Computed values

formula & space group & system & method & remark & isotropic component of the tin-119 hyperfine tensor [MHz] & ¹¹⁹Sn dipolar hyperfine coupling T (A∥ = a_iso + 2T) [MHz] \\
\hline
rutile SnO2 & P42/mnm & Zn on Sn's site next to a vacancy of O, charge +1, spin 1/2, about Cs symmetry, nucleus: Sn with 6 O at 1.99 to 2.17 Å, 2.17 Å from the atom with the most spin & hybrid DFT (HSE06) & the isotropic part lacks core polarization & 126 & 6.41 \\
Si & - & substitutional Au dopant complexed with a substitutional Sn dopant (Au_Si–Sn_Si), charge 0, spin 1/2, about Cs symmetry, nucleus: Sn with 3 Si at 2.54 to 2.55 Å and 1 Au at 2.67 Å, part of the defect, 3.83 Å from the atom with the most spin & PBEsol on HSE06 geometries & the isotropic part lacks core polarization & 39.8 & 8.36 \\
alpha-quartz SiO2 & P3221 & Sn on Si's site next to interstitial Na, charge 0, spin 1/2, about C1 symmetry, nucleus: Sn with 4 O at 1.99 to 2.05 Å, part of the defect and with the most spin & r2SCAN on HSE06 geometries & the isotropic part lacks core polarization & -15027 & -221 \\